First-principles data

[scalar-relativistic LDA] isolated neutral Sc–Ga diatomic system, lowest electronic state found, spin-unrestricted (remark: unlike r2SCAN's): number of spin-up minus spin-down electrons with the atoms 0.25 Å apart = 2
[scalar-relativistic r²SCAN] isolated neutral Ar–Mo diatomic system, lowest electronic state found, spin-unrestricted: number of spin-up minus spin-down electrons with the atoms 0.6 Å apart = 0.00, number of spin-up minus spin-down electrons with the atoms 0.7 Å apart = 0.00, number of spin-up minus spin-down electrons with the atoms 0.8 Å apart = 2, number of spin-up minus spin-down electrons with the atoms 0.9 Å apart = 2, number of spin-up minus spin-down electrons with the atoms 1 Å apart = 2, number of spin-up minus spin-down electrons with the atoms 1.1 Å apart = 4
[scalar-relativistic CCSD(T)] isolated neutral Cr–Rb diatomic system, lowest electronic state found, spin-unrestricted (remark: unlike r2SCAN's): number of spin-up minus spin-down electrons with the atoms 0.35 Å apart = 1
[scalar-relativistic LDA] isolated neutral Mn–W diatomic system, lowest electronic state found, spin-unrestricted (remark: unlike r2SCAN's): number of spin-up minus spin-down electrons with the atoms 0.7 Å apart = 1
[scalar-relativistic r²SCAN] an isolated pair of neutral K and Re atoms, lowest electronic state found, spin-unrestricted: number of spin-up minus spin-down electrons with the atoms 1.3 Å apart = 2, number of spin-up minus spin-down electrons with the atoms 1.4 Å apart = 2, number of spin-up minus spin-down electrons with the atoms 2 Å apart = 4, number of spin-up minus spin-down electrons with the atoms 2.2 Å apart = 4, number of spin-up minus spin-down electrons with the atoms 2.4 Å apart = 4, number of spin-up minus spin-down electrons with the atoms 2.6 Å apart = 4
[scalar-relativistic Hartree-Fock] an isolated pair of neutral Cs and Pb atoms, lowest electronic state found, spin-unrestricted (remark: unlike r2SCAN's): number of spin-up minus spin-down electrons with the atoms 0.7 Å apart = 5, number of spin-up minus spin-down electrons with the atoms 0.9 Å apart = 3, number of spin-up minus spin-down electrons with the atoms 1 Å apart = 3
[scalar-relativistic r²SCAN] isolated neutral Pd–Re diatomic system, lowest electronic state found, spin-unrestricted: number of spin-up minus spin-down electrons with the atoms 1 Å apart = 3, number of spin-up minus spin-down electrons with the atoms 1.2 Å apart = 1, number of spin-up minus spin-down electrons with the atoms 1.3 Å apart = 1, number of spin-up minus spin-down electrons with the atoms 1.4 Å apart = 1, number of spin-up minus spin-down electrons with the atoms 1.5 Å apart = 1, number of spin-up minus spin-down electrons with the atoms 1.6 Å apart = 3
[scalar-relativistic r²SCAN] isolated neutral La–W diatomic system, lowest electronic state found, spin-unrestricted (remark: spin-contaminated, so the true ground state's may differ): number of spin-up minus spin-down electrons with the atoms 1.8 Å apart = 1, number of spin-up minus spin-down electrons with the atoms 2 Å apart = 1
[scalar-relativistic LDA] isolated neutral S–Hg diatomic system, lowest electronic state found, spin-unrestricted (remark: unlike r2SCAN's): number of spin-up minus spin-down electrons with the atoms 2.4 Å apart = 0.00
[scalar-relativistic ωB97M-V] an isolated pair of neutral Sb and Tl atoms, lowest electronic state found, spin-unrestricted (remark: unlike r2SCAN's): number of spin-up minus spin-down electrons with the atoms 0.5 Å apart = 2
[scalar-relativistic CCSD(T)] an isolated pair of neutral Ga and Ba atoms, lowest electronic state found, spin-unrestricted (remark: unlike r2SCAN's): number of spin-up minus spin-down electrons with the atoms 0.6 Å apart = 1, number of spin-up minus spin-down electrons with the atoms 0.8 Å apart = 1
[scalar-relativistic Hartree-Fock] isolated neutral Cd–La diatomic system, lowest electronic state found, spin-unrestricted (remark: unlike r2SCAN's): number of spin-up minus spin-down electrons with the atoms 0.6 Å apart = 3, number of spin-up minus spin-down electrons with the atoms 0.7 Å apart = 3, number of spin-up minus spin-down electrons with the atoms 1 Å apart = 3, number of spin-up minus spin-down electrons with the atoms 1.3 Å apart = 3, number of spin-up minus spin-down electrons with the atoms 1.4 Å apart = 3
[scalar-relativistic r²SCAN] isolated neutral Al–Os diatomic system, lowest electronic state found, spin-unrestricted: number of spin-up minus spin-down electrons with the atoms 1.2 Å apart = 1, number of spin-up minus spin-down electrons with the atoms 1.3 Å apart = 1, number of spin-up minus spin-down electrons with the atoms 1.6 Å apart = 3, number of spin-up minus spin-down electrons with the atoms 1.8 Å apart = 3, number of spin-up minus spin-down electrons with the atoms 2 Å apart = 3, number of spin-up minus spin-down electrons with the atoms 2.2 Å apart = 3
[scalar-relativistic Hartree-Fock] an isolated pair of neutral Be and Lu atoms, lowest electronic state found, spin-unrestricted (remark: unlike r2SCAN's): number of spin-up minus spin-down electrons with the atoms 0.4 Å apart = 3, number of spin-up minus spin-down electrons with the atoms 1.4 Å apart = 3, number of spin-up minus spin-down electrons with the atoms 1.5 Å apart = 3, number of spin-up minus spin-down electrons with the atoms 1.6 Å apart = 3, number of spin-up minus spin-down electrons with the atoms 2 Å apart = 1, number of spin-up minus spin-down electrons with the atoms 2.2 Å apart = 1
[scalar-relativistic r²SCAN] isolated neutral Mo–La diatomic system, lowest electronic state found, spin-unrestricted: number of spin-up minus spin-down electrons with the atoms 0.35 Å apart = 1, number of spin-up minus spin-down electrons with the atoms 0.4 Å apart = 1, number of spin-up minus spin-down electrons with the atoms 0.45 Å apart = 1, number of spin-up minus spin-down electrons with the atoms 0.5 Å apart = 1, number of spin-up minus spin-down electrons with the atoms 0.6 Å apart = 7, number of spin-up minus spin-down electrons with the atoms 0.7 Å apart = 3
[scalar-relativistic r²SCAN] an isolated pair of neutral Al and Ag atoms, lowest electronic state found, spin-unrestricted: number of spin-up minus spin-down electrons with the atoms 0.2 Å apart = 0.00, number of spin-up minus spin-down electrons with the atoms 0.25 Å apart = 0.00, number of spin-up minus spin-down electrons with the atoms 0.3 Å apart = 0.00, number of spin-up minus spin-down electrons with the atoms 0.35 Å apart = 2, number of spin-up minus spin-down electrons with the atoms 0.4 Å apart = 2, number of spin-up minus spin-down electrons with the atoms 0.45 Å apart = 2
[scalar-relativistic ωB97M-V] isolated neutral Ni–In diatomic system, lowest electronic state found, spin-unrestricted (remark: unlike r2SCAN's): number of spin-up minus spin-down electrons with the atoms 0.35 Å apart = 1, number of spin-up minus spin-down electrons with the atoms 0.5 Å apart = 1
[scalar-relativistic r²SCAN] an isolated pair of neutral N and Nb atoms, lowest electronic state found, spin-unrestricted: number of spin-up minus spin-down electrons with the atoms 0.15 Å apart = 0.00, number of spin-up minus spin-down electrons with the atoms 0.2 Å apart = 0.00, number of spin-up minus spin-down electrons with the atoms 0.25 Å apart = 2, number of spin-up minus spin-down electrons with the atoms 0.3 Å apart = 2, number of spin-up minus spin-down electrons with the atoms 0.35 Å apart = 2, number of spin-up minus spin-down electrons with the atoms 0.4 Å apart = 2
[scalar-relativistic LDA] an isolated pair of neutral Lu and Bi atoms, lowest electronic state found, spin-unrestricted (remark: unlike r2SCAN's): number of spin-up minus spin-down electrons with the atoms 1.4 Å apart = 0.00
[scalar-relativistic r²SCAN] isolated neutral He–Sn diatomic system, lowest electronic state found, spin-unrestricted: number of spin-up minus spin-down electrons with the atoms 0.1 Å apart = 2, number of spin-up minus spin-down electrons with the atoms 0.125 Å apart = 2, number of spin-up minus spin-down electrons with the atoms 0.15 Å apart = 2, number of spin-up minus spin-down electrons with the atoms 0.2 Å apart = 2, number of spin-up minus spin-down electrons with the atoms 0.25 Å apart = 2, number of spin-up minus spin-down electrons with the atoms 0.3 Å apart = 2
[scalar-relativistic r²SCAN] an isolated pair of neutral Li and Re atoms, lowest electronic state found, spin-unrestricted (remark: spin-contaminated, so the true ground state's may differ): number of spin-up minus spin-down electrons with the atoms 0.9 Å apart = 0.00, number of spin-up minus spin-down electrons with the atoms 1 Å apart = 0.00, number of spin-up minus spin-down electrons with the atoms 1.4 Å apart = 2, number of spin-up minus spin-down electrons with the atoms 1.5 Å apart = 2
[scalar-relativistic Hartree-Fock] an isolated pair of neutral Mo and Ir atoms, lowest electronic state found, spin-unrestricted (remark: unlike r2SCAN's): number of spin-up minus spin-down electrons with the atoms 0.35 Å apart = 3, number of spin-up minus spin-down electrons with the atoms 0.4 Å apart = 3, number of spin-up minus spin-down electrons with the atoms 0.45 Å apart = 5
[scalar-relativistic MP2] an isolated pair of neutral P and Ga atoms, lowest electronic state found, spin-unrestricted (remark: unlike r2SCAN's): number of spin-up minus spin-down electrons with the atoms 1.8 Å apart = 0.00
[scalar-relativistic LDA] an isolated pair of neutral La and Hg atoms, lowest electronic state found, spin-unrestricted (remark: unlike r2SCAN's): number of spin-up minus spin-down electrons with the atoms 1 Å apart = 3
[scalar-relativistic PBE0] isolated neutral Sc–Hg diatomic system, lowest electronic state found, spin-unrestricted (remark: unlike r2SCAN's): number of spin-up minus spin-down electrons with the atoms 2.6 Å apart = 1
[scalar-relativistic PBE0] an isolated pair of neutral Ti and Hf atoms, lowest electronic state found, spin-unrestricted (remark: unlike r2SCAN's): number of spin-up minus spin-down electrons with the atoms 1.3 Å apart = 2, number of spin-up minus spin-down electrons with the atoms 1.4 Å apart = 2, number of spin-up minus spin-down electrons with the atoms 1.5 Å apart = 2, number of spin-up minus spin-down electrons with the atoms 1.6 Å apart = 2
[scalar-relativistic r²SCAN] isolated neutral Mg–Ni diatomic system, lowest electronic state found, spin-unrestricted: number of spin-up minus spin-down electrons with the atoms 2.2 Å apart = 2
[scalar-relativistic r²SCAN] isolated neutral Ca–Ag diatomic system, lowest electronic state found, spin-unrestricted: number of spin-up minus spin-down electrons with the atoms 0.6 Å apart = 3, number of spin-up minus spin-down electrons with the atoms 0.7 Å apart = 1, number of spin-up minus spin-down electrons with the atoms 0.8 Å apart = 1, number of spin-up minus spin-down electrons with the atoms 0.9 Å apart = 1, number of spin-up minus spin-down electrons with the atoms 1 Å apart = 1, number of spin-up minus spin-down electrons with the atoms 1.1 Å apart = 1
[scalar-relativistic r²SCAN] isolated neutral Zn–Cs diatomic system, lowest electronic state found, spin-unrestricted: number of spin-up minus spin-down electrons with the atoms 3.5 Å apart = 1, number of spin-up minus spin-down electrons with the atoms 3.75 Å apart = 1
[scalar-relativistic r²SCAN] an isolated pair of neutral Ge and Sn atoms, lowest electronic state found, spin-unrestricted: number of spin-up minus spin-down electrons with the atoms 1.5 Å apart = 0.00, number of spin-up minus spin-down electrons with the atoms 1.6 Å apart = 0.00, number of spin-up minus spin-down electrons with the atoms 1.8 Å apart = 0.00, number of spin-up minus spin-down electrons with the atoms 2 Å apart = 2, number of spin-up minus spin-down electrons with the atoms 2.2 Å apart = 2
[scalar-relativistic MP2] isolated neutral Fe–Cd diatomic system, lowest electronic state found, spin-unrestricted (remark: unlike r2SCAN's): number of spin-up minus spin-down electrons with the atoms 1.2 Å apart = 0.00, number of spin-up minus spin-down electrons with the atoms 1.5 Å apart = 2
[scalar-relativistic PBE0] isolated neutral Mo–Pd diatomic system, lowest electronic state found, spin-unrestricted (remark: unlike r2SCAN's): number of spin-up minus spin-down electrons with the atoms 0.5 Å apart = 4, number of spin-up minus spin-down electrons with the atoms 1.6 Å apart = 2